According to DFT-PBEsol, HfZrTiSiO8 [I-4, No. 82] has an ε∞ (isotropic average) of 5.268, a n∞ (orientational average) of 2.295 and a refractive index difference ne − no of -0.120.